Simulation summary

crystal  space group  system  functional  computed gap between filled and empty levels [eV]
AlIn7P2Sb6  Pm  Se dopant on a P site (Se(P)) (next to 4 In), 1 out of 4  hybrid DFT (HSE06)  0.000